Si (elemental silicon) (space group Fd-3m, cubic), Te dopant on the Si lattice site at the positive (interstitial) Frank partial, Burgers vector 1/3⟨111⟩, line along ⟨110⟩, fault plane (111), core structure: 5/7 ring, with every atom fourfold, one defect per 15.4 Å of line / HSE06 on r2SCAN geometries (remark: not checked against measurements) / most stable charge state at the dislocation core with the Fermi level at mid-gap: 1 e / thermodynamically stable defect charge state in bulk, midgap Fermi level: 2 e / (+1/0) transition level above the bulk valence band maximum for the defect at the dislocation core: 0.66 eV / charge transition level ε(+2/+1) in the bulk, relative to the VBM: 0.76 eV / charge transition level ε(+1/0) in the bulk, relative to the VBM: 1.03 eV